Simulation summary

compound & symmetry & theory & a [Å] & b-axis length [Å] & lattice constant c [Å] \\
\hline
FeNiAl5 & Amm2 & DFT-PBE & 7.675 & 7.681 & 13.33 \\